Simulation summary

BaCaTi2O6 in Fm-3m by BLYP -> direction-averaged hole mass mh (harmonic mean) 1.138 m_0
trigonal TiSiC2 in #156 by PBE -> direction-averaged hole mass mh (harmonic mean) 1.588 m_0
orthorhombic SnSi5 (tin silicide) in #44, under an applied pressure of 1.5 GPa by BLYP -> direction-averaged hole mass mh (harmonic mean) 0.174 m_0
GaB2N2P in P3m1, on the lattice of AlB2N2P by PBE -> direction-averaged hole mass mh (harmonic mean) 0.381 m_0
rhombohedral Tl3AsS3 in #160, +1% (11-20) biaxial strain by rSCAN -> direction-averaged hole mass mh (harmonic mean) 0.415 m_0
tetragonal WCa2TeO8 in #82, -3% (100) biaxial strain by PBEsol (remark: doubtful) -> direction-averaged hole mass mh (harmonic mean) 3.568 m_0
vacancy-ordered double perovskite cesium platinum iodide, constrained to the Rb2PtI6 lattice by PBE (remark: doubtful) -> direction-averaged hole mass mh (harmonic mean) 0.891 m_0
cubic CoMgAl4O8 (cobalt magnesium aluminum oxide) in #216 by PBEsol -> direction-averaged hole mass mh (harmonic mean) 4.003 m_0, largest local magnetic moment (spin contribution) 2.516 μB
rhombohedral SrZnS2 (strontium zinc sulfide) in #166 by PBE -> direction-averaged hole mass mh (harmonic mean) 0.457 m_0
rhombohedral ScIn2GaO6 (scandium indium gallium oxide) in #146 by PBE (remark: doubtful) -> direction-averaged hole mass mh (harmonic mean) 1.619 m_0
orthorhombic BaPbTi2O6 (barium lead titanium oxide) in #25, +3% biaxial strain in (001), no Poisson relaxation by PBEsol -> direction-averaged hole mass mh (harmonic mean) 1.067 m_0, E_strained − E_unstrained 23.11 meV atom⁻¹, mean in-plane stress (negative in compression) 9.330 GPa
orthorhombic KCu2VSe4 (potassium copper vanadium selenide) in #40, -1% (100) biaxial strain by PBEsol (remark: doubtful) -> direction-averaged hole mass mh (harmonic mean) 0.905 m_0
rhombohedral ordered Al0.5In1.5O3 in #155, R3 site ordering, fraction of unlike pairs = 38% by r2SCAN (remark: doubtful) -> direction-averaged hole mass mh (harmonic mean) 4.262 m_0
monoclinic SnGeSi6O16 in #5 by PBEsol -> direction-averaged hole mass mh (harmonic mean) 3.213 m_0
defect chalcopyrite mercury thiogallate in #82, under uniaxial strain of -1% in the [001] direction by SCAN -> direction-averaged hole mass mh (harmonic mean) 0.414 m_0
orthorhombic ordered Zn0.8Hg0.2Te in #44 by PBE -> direction-averaged hole mass mh (harmonic mean) 0.134 m_0, isotropic shear modulus μ (Hill approximation) 20.12 GPa, Hill-averaged Young's modulus 52.01 GPa, νH 0.293, longitudinal wave velocity of the polycrystalline aggregate 3.404 km s⁻¹
monoclinic Hf2SnZrSi2O12 in #5, under uniaxial strain of -1% in the [010] direction by LDA (remark: doubtful) -> direction-averaged hole mass mh (harmonic mean) 3.485 m_0
rhombohedral KCu3O2 (potassium copper oxide) in #166, under an applied pressure of 2.5 GPa by r2SCAN+D3(BJ) -> direction-averaged hole mass mh (harmonic mean) 2.857 m_0
rocksalt sodium bromide in #225 by rSCAN -> direction-averaged hole mass mh (harmonic mean) 1.014 m_0
vacancy-ordered double perovskite Cs2SnCl6 in Fm-3m by r2SCAN (remark: doubtful) -> direction-averaged hole mass mh (harmonic mean) 1.902 m_0
monoclinic Sc4AlInN6 (scandium aluminum indium nitride) in #6 by r2SCAN (remark: doubtful) -> direction-averaged hole mass mh (harmonic mean) 0.681 m_0
rhombohedral Pt2Ti2GeSi in #160, +2% biaxial strain in (11-20), no Poisson relaxation by PBEsol -> direction-averaged hole mass mh (harmonic mean) 0.673 m_0, E_strained − E_unstrained 15.99 meV atom⁻¹, mean in-plane stress (negative in compression) 7.206 GPa
hexagonal Sc2YAlO6 (scandium yttrium aluminum oxide) in #187 by PBEsol (remark: doubtful) -> direction-averaged hole mass mh (harmonic mean) 2.619 m_0
monoclinic ordered MoSe0.75S1.25 in #8, -2.4% (100) biaxial strain by r2SCAN+rVV10 -> direction-averaged hole mass mh (harmonic mean) 0.964 m_0